First-principles data

Within r2SCAN, the (0001) surface of Sc6IrO12 [R-3] is found to have a surface formation energy of 0.92 J/m2.